At the hybrid DFT (HSE06) level, Sn₂In₂Te₅ [No. 164] (P-3m1 order with 0% unlike pairs) (remark: doubtful: it includes the strain energy of another functional's geometry) shows an enthalpy of formation of -0.30 eV/atom. At the DFT-PBEsol level, Fe₅BPb₂ [No. 140] (remark: doubtful: it relaxed to a cell whose proportions differ from the given one's by over 8%) shows an enthalpy of formation of 0.33 eV/atom. At the hybrid DFT (HSE06) level, Sn6SiC [P3m1] (remark: doubtful: it includes the strain energy of another functional's geometry) shows an enthalpy of formation of 0.53 eV/atom. According to DFT (r2SCAN), Cs₂SeI₆ [No. 225] has an enthalpy of formation of -1.00 eV/atom. According to hybrid DFT (HSE06), ordered Hf₀.₅Zr₀.₅Co₂ [No. 164] (remark: doubtful: the cell isn't fully relaxed) has an enthalpy of formation of -0.20 eV/atom. At the DFT-PBEsol level, CoCuAl₃ [No. 107] shows an enthalpy of formation of -0.30 eV/atom. At the DFT-PBEsol level, Sr2HfNbSe6 [P4/mmm] shows an enthalpy of formation of -1.23 eV/atom. According to MACE-MPA-0 (machine-learned potential), Ca₂C₃ [No. 58] has an enthalpy of formation of -0.12 eV/atom.